Simulation summary

MGGAC run on NiAs-type AlP in P63/mmc finished: N(E) within ~0.2 eV of E_F = 0.072 states/eV per atom
r2SCAN+SOC run on La5CS4 in I4/m finished: N(E) within ~0.2 eV of E_F = 0.426 states/eV per atom
PBEsol run on Sc2ZrN3 in P-3m1, (10-10) slab, 5.5 Å thick layer finished: N(E) within ~0.2 eV of E_F = 0.240 states/eV per atom
r2SCAN run on L12 Fe3Ga in Pm-3m, (311) surface, 5.4 Å film finished: N(E) within ~0.2 eV of E_F = 0.612 states/eV per atom, spin polarization ratio near the Fermi energy = -47.89 %, largest atomic spin magnetic moment = 3.018 Bohr magnetons
PBEsol run on TiVMoCo in F-43m, (110) slab, 10.5 Å thick layer finished: N(E) within ~0.2 eV of E_F = 0.864 states/eV per atom
r2SCAN run on Rh4Cu in I4/m, (110) slab, 4.2 Å thick layer finished: N(E) within ~0.2 eV of E_F = 2.160 states/eV per atom
PBEsol run on UCu2P2 in P-3m1, (11-20) slab, 5.8 Å thick layer (remark: doubtful) finished: N(E) within ~0.2 eV of E_F = 0.993 states/eV per atom, largest atomic spin magnetic moment = 1.996 Bohr magnetons
PBEsol run on Fe2RhAu, (100) film, ~8 Å slab cut parallel to the {110} planes of the tetragonal parent structure finished: N(E) within ~0.2 eV of E_F = 1.048 states/eV per atom, spin polarization ratio near the Fermi energy = -54.98 %, largest atomic spin magnetic moment = 3.041 Bohr magnetons
r2SCAN run on Al5Si in P-62m finished: N(E) within ~0.2 eV of E_F = 0.417 states/eV per atom
rev-vdW-DF2 run on YSc4 in I4/mmm finished: N(E) within ~0.2 eV of E_F = 1.947 states/eV per atom
r2SCAN run on MgPt2Al in P4/mmm, (110) surface, 4.1 Å film finished: N(E) within ~0.2 eV of E_F = 0.426 states/eV per atom
r2SCAN run on Mg3AuAg2, (101) film, around 9 Å thick, {310} surface in the parent cubic setting, substitutional Cu on the outermost Ag sites finished: N(E) within ~0.2 eV of E_F = 0.345 states/eV per atom